| Formula | Case | Method | Remark | Result |
|---|---|---|---|---|
| bare (110)-oriented molybdenum surface | C atom (bonded to 3 H and C; one of 2 alike) of intact adsorbed Hf(MeCp)2Me(OMe), coverage 0.65 per nm² | r2SCAN+rVV10 | partly dissociated, with a bond stretched by over 18%; at best metastable, as a reacted form is lower | smallest bond length d(C–H) 1.09 Å; d_max(C–H) 1.11 Å; d(C–C) 1.48 Å; z − z(top heavy atom of the adsorbate-free surface) 3.0 Å |
| α-cristobalite SiO2(101) surface with 4.9 single silanol groups per nm² | C atom (bonded to 3 H and O; one of 5 alike) of intact adsorbed Ta(OMe)5, coverage 0.61 per nm² | r2SCAN+rVV10 | - | smallest bond length d(C–H) 1.09 Å; d_max(C–H) 1.10 Å; C–O bond length 1.40 Å; z − z(top heavy atom of the adsorbate-free surface) 2.4 Å |